| compound | symmetry | system | method | remark | average electron effective mass [mₑ] |
|---|---|---|---|---|---|
| In₃AlAs₃Sb | Pm | - | mBJ | - | 0.06 |
| sodium calcium scandium fluoride (NaCaScF₆) | P3 | - | DFT (r2SCAN) | doubtful | 5.34 |
| Cs₂RbK₃TeS₂Se₃ | P1 | - | DFT-PBEsol | - | 0.39 |
| Zn2InGa3O8 | R-3m | - | DFT (LDA) | - | 0.23 |
| scandium indium aluminum nitride (Sc₂InAlN₄) | R3̄m | - | DFT (r2SCAN) | - | 0.54 |
| ordered AlAs₀.₅P₀.₅ | C222 | - | DFT-PBEsol | - | 0.31 |
| lithium barium telluride (Li₂BaTe₂) | I4/mmm | - | PBEsol+D3 | - | 0.33 |
| rock-salt NaBr | Fm-3m | -1% uniaxial strain along [110] | DFT-PBEsol | - | 0.31 |
| Al7NP3As3 | R3m | - | MS0 | - | 0.28 |
| KClF₂ | R3̄m | - | DFT (r2SCAN) | - | 1.35 |
| Cu₂B₂STe₃ | C2 | - | DFT (r2SCAN) | - | 0.40 |
| Al₄P₂AsSb | R3m | - | r2SCAN+D3(BJ) | - | 0.34 |
| Al5PAs2Sb2 | R3m | - | DFT-PBEsol | doubtful | 0.14 |
| cesium rubidium sulfide (CsRbS) | F4̄3m | - | MS1 | - | 0.38 |
| lanthanum yttrium copper selenide (LaYCu₂Se₄) | P3̄m1 | - | r2SCAN+D3(BJ) | - | 0.71 |
| zinc hafnium oxide (Zn₂HfO₄) | Cmmm | - | DFT (LDA) | - | 0.32 |